First-principles data

Task: estimate the PET-OMAD-S (machine-learned potential) result for cubic AlIn<sub>3</sub>P<sub>4</sub> in P-43m, no. 215.
Answer: excess enthalpy over a mechanical mixture of F-43m InP and F-43m AlP 8.503 meV per atom

Q: What does PBE+D3 give for cubic Al<sub>3</sub>InP<sub>4</sub> in P-43m, no. 215 (remark: doubtful: it includes the strain energy of another functional's geometry)?
A: The excess enthalpy over a mechanical mixture of F-43m InP and F-43m AlP is -34.63 meV per atom.